PtAuSb in C2/m by r2SCAN meta-GGA => nearest neighbours (Pt–Sb) 2.66 Å, nearest neighbours (Pt–Au) 2.80 Å
Ag6(PF6)F6 in R-3 by r2SCAN meta-GGA => nearest neighbours (P–F) 1.62 Å, nearest neighbours (Ag–F) 2.18 Å
Zr4Si3Sb5 in P-4m2 by r2SCAN meta-GGA => nearest neighbours (Si–Sb) 2.72 Å, nearest neighbours (Si–Si) 2.72 Å, nearest neighbours (Zr–Si) 2.85 Å, nearest neighbours (Zr–Sb) 2.94 Å
C7H6CoN4 in C2/c by r2SCAN+rVV10 => nearest neighbours (C–H) 1.08 Å, nearest neighbours (C–N) 1.34 Å, nearest neighbours (C–C) 1.39 Å, nearest neighbours (Co–N) 1.96 Å
MnNaBrF2 in P21/m by r2SCAN+U => nearest neighbours (Mn–F) 2.03 Å, nearest neighbours (Na–F) 2.24 Å, nearest neighbours (Mn–Br) 2.60 Å
Zr2ULi2S6 in C2/m by r2SCAN meta-GGA => nearest neighbours (Li–S) 2.57 Å, nearest neighbours (Zr–S) 2.60 Å, nearest neighbours (U–S) 2.73 Å
Hg2Mo2O7 in P-1 by r2SCAN meta-GGA => nearest neighbours (Mo–O) 1.71 Å, nearest neighbours (Hg–O) 2.11 Å
K2TlRuCl6 in P-1 by r2SCAN+rVV10 => nearest neighbours (Ru–Cl) 2.34 Å, nearest neighbours (Tl–Cl) 3.01 Å, nearest neighbours (K–Cl) 3.13 Å
Ca2OBrF in C2/m by r2SCAN meta-GGA => nearest neighbours (Ca–O) 2.12 Å, nearest neighbours (Ca–F) 2.29 Å, nearest neighbours (Ca–Br) 3.06 Å
V2MoSe6 in C2/m by r2SCAN+rVV10 => nearest neighbours (V–Se) 2.40 Å, nearest neighbours (Mo–Se) 2.55 Å
Ga2Pt6B in Fm-3m by r2SCAN meta-GGA => nearest neighbours (Pt–B) 2.07 Å, nearest neighbours (Pt–Ga) 2.85 Å
PdTlCsBr4 in Pmmm by r2SCAN+rVV10 => nearest neighbours (Pd–Br) 2.46 Å, nearest neighbours (Tl–Br) 3.41 Å, nearest neighbours (Cs–Br) 3.61 Å
ordered Cu2In0.5Al0.5 in F-43m by r2SCAN meta-GGA => nearest neighbours (Cu–Cu) 2.43 Å, nearest neighbours (Cu–Al) 2.86 Å, nearest neighbours (Cu–In) 2.86 Å
CuAc4O7 in C2/m by r2SCAN meta-GGA => nearest neighbours (Cu–O) 1.90 Å, nearest neighbours (Ac–O) 2.36 Å
Ga3ZnSc2 in P3m1 by r2SCAN meta-GGA => nearest neighbours (Zn–Ga) 2.50 Å, nearest neighbours (Ga–Ga) 2.52 Å, nearest neighbours (Sc–Zn) 2.84 Å, nearest neighbours (Sc–Ga) 2.86 Å
Ir2Sr3Sb4 in C2/m by r2SCAN+rVV10 => nearest neighbours (Ir–Sb) 2.62 Å, nearest neighbours (Sr–Ir) 3.28 Å, nearest neighbours (Sr–Sb) 3.31 Å
Cu3RhSr in Cmcm by r2SCAN meta-GGA => nearest neighbours (Cu–Cu) 2.42 Å, nearest neighbours (Rh–Rh) 2.51 Å, nearest neighbours (Sr–Cu) 3.03 Å
PdSBrCl in P-1 by r2SCAN+rVV10 => nearest neighbours (S–Br) 2.22 Å, nearest neighbours (Pd–S) 2.27 Å, nearest neighbours (Pd–Cl) 2.40 Å
GaInFeO4 in Imma by r2SCAN+U => nearest neighbours (Ga–O) 1.88 Å, nearest neighbours (Fe–O) 2.15 Å, nearest neighbours (In–O) 2.16 Å
barium hydride nitride in R-3m by r2SCAN meta-GGA => nearest neighbours (Ba–N) 2.76 Å, nearest neighbours (Ba–H) 3.03 Å
Mn5As in Cmmm by r2SCAN meta-GGA => nearest neighbours (Mn–Mn) 2.69 Å, nearest neighbours (Mn–As) 2.71 Å
Ru7Ra2O18 in P-1 by r2SCAN meta-GGA => nearest neighbours (Ru–O) 1.86 Å, nearest neighbours (Ra–O) 2.77 Å
GaSrSi in Pmmm by r2SCAN meta-GGA => nearest neighbours (Si–Si) 2.35 Å, nearest neighbours (Ga–Si) 2.42 Å, nearest neighbours (Sr–Ga) 3.37 Å
Ac2YLi3Se6 in C2/m by r2SCAN+rVV10 => nearest neighbours (Li–Se) 2.48 Å, nearest neighbours (Y–Se) 2.86 Å, nearest neighbours (Ac–Se) 3.08 Å